Computed values

LaRu2SiAs [I4mm], +1% biaxial strain in the (001) plane / LAK / volume per atom 18.9 Å3/atom
NH4At [Imm2], +2% biaxial strain in the (001) plane, other dimensions held / PET-MAD-S 1.6 (machine-learned potential) / total energy per atom referenced to zero strain 0.935 meV/atom / mean in-plane stress σ_∥ (positive = tensile) 0.403 GPa
La5NaS8 [I-4] / vdW-DF-cx / calculated bandgap energy 1.97 eV
Sr₂BeSb₂ [Cmc2₁, No. 36] / r²SCAN / volume per atom 32.1 Å3/atom